Simulation summary

## D019 Ti3Sn(10-10) surface in P63/mmc, No. 194, 10.1 Å thick film
rev-vdW-DF2 results
density of electronic states g(E) within roughly 0.2 eV on either side of the Fermi level: 1.513 states/eV per atom

## CrMn2Si in Fm-3m, (110) surface, 7.8 Å film
r²SCAN results
remark: doubtful
density of electronic states g(E) within roughly 0.2 eV on either side of the Fermi level: 0.567 states/eV per atom
spin polarization ratio near the Fermi energy: -31.72 %
highest spin moment of any atom: 2.948 Bohr magnetons

## Fe2Pt4Ni3 in C2/m, No. 12
HSE results
density of electronic states g(E) within roughly 0.2 eV on either side of the Fermi level: 0.311 states/eV per atom
spin polarization ratio near the Fermi energy: -33.43 %
highest spin moment of any atom: 3.639 Bohr magnetons

## La3Ni3Ge2(110) surface in Cmcm, No. 63, 7.8 Å thick film
BEEF-vdW results
density of electronic states g(E) within roughly 0.2 eV on either side of the Fermi level: 0.737 states/eV per atom

## ScZrSnC(11-20) surface in P-6m2, No. 187, 5.0 Å thick film
r2SCAN+D3(BJ)-ATM results
density of electronic states g(E) within roughly 0.2 eV on either side of the Fermi level: 0.672 states/eV per atom

## GaAlAsSb in Cm, (010) surface, 10.6 Å film
HSE results
remark: doubtful
density of electronic states g(E) within roughly 0.2 eV on either side of the Fermi level: 0.262 states/eV per atom

## Y3PSb2 in I4/mmm, No. 139
r2SCAN+SOC results
density of electronic states g(E) within roughly 0.2 eV on either side of the Fermi level: 0.096 states/eV per atom

## Sc2FeIn in P4/mmm, (110) surface, 9.0 Å film
DFT-LDA results
remark: doubtful
density of electronic states g(E) within roughly 0.2 eV on either side of the Fermi level: 1.106 states/eV per atom

## Sc3Pt4In in R-3m, (10-10) surface, 4.0 Å film
HSE results
density of electronic states g(E) within roughly 0.2 eV on either side of the Fermi level: 0.431 states/eV per atom

## LaAu2In2(100) surface in I4/mmm, No. 139, 6.5 Å thick film
r²SCAN results
density of electronic states g(E) within roughly 0.2 eV on either side of the Fermi level: 0.610 states/eV per atom

## Ta2Ti3C5(010) surface in Immm, No. 71, 8.7 Å thick film
MS0 results
density of electronic states g(E) within roughly 0.2 eV on either side of the Fermi level: 0.218 states/eV per atom

## CaZnSn in F-43m, No. 216
vdW-DF-cx results
density of electronic states g(E) within roughly 0.2 eV on either side of the Fermi level: 0.140 states/eV per atom

## BaGa(100) surface in I4/mmm, No. 139, 14.6 Å thick film
DFT-LDA results
density of electronic states g(E) within roughly 0.2 eV on either side of the Fermi level: 0.837 states/eV per atom

## SrScHfPt2(100) surface in I-4m2, No. 119, 6.8 Å thick film
mBEEF results
density of electronic states g(E) within roughly 0.2 eV on either side of the Fermi level: 0.907 states/eV per atom

## Ca2Rh2Sb(100) surface in C2/c, No. 15, 14.4 Å thick film
HISS results
density of electronic states g(E) within roughly 0.2 eV on either side of the Fermi level: 0.279 states/eV per atom

## Co3Zn(110) surface in P4/mmm, No. 123, 3.6 Å thick film
PBEsol+SOC results
density of electronic states g(E) within roughly 0.2 eV on either side of the Fermi level: 1.417 states/eV per atom
highest spin moment of any atom: 1.753 Bohr magnetons
maximum magnitude of the site-projected orbital moment: 0.125 Bohr magnetons